{"formula": "OZn", "case": "substitutional Ag impurity at the Zn site, charge +1, spin 1, about Cs symmetry, nucleus: Zn with 4 O at 1.95 to 2.02 Å, 3.42 Å from the atom with the most spin, mean of 3 alike", "xc": "DD-PBE0 on HSE06 geometries", "zinc-67 nuclear quadrupole coupling constant (NQCC) [MHz]": 12.0, "site spin magnetisation (Voronoi-cell integration) [electrons]": 0.003}